| Formula | System | Theory | Remark | Result |
|---|---|---|---|---|
| 3-layer stack of α-In2Se3-type In2S3 (fourfold side down) in AbBcA BcCaB CaAbC stacking | stacking order: bottom → top, anions: uppercase | rev-vdW-DF2 with spin-orbit coupling | not checked against measurements; rough, as the gap is nearly or fully closed; a negative gap means that bands overlap | calculated energy gap 0.0 eV |
| thermal ALD of rhodium films on Rh(100) from Rh(CH2CHCH2)(CO)2, with H2O as the second reactant | doses: 10 Pa for 2 s then 100 Pa for 10 s, with 5 s purges | a mean-field microkinetic model on optB88-vdW//rev-vdW-DF2 (worse than guessing on published processes) | this model missed its lab check; the model has no sink for the precursor's carbon, so any that stays limits growth; no sign that the precursor is stable; saturation is unsure, as dense layers rebuild the surface | highest temperature of the ALD window, scanned from 50 to 400 °C 400 °C |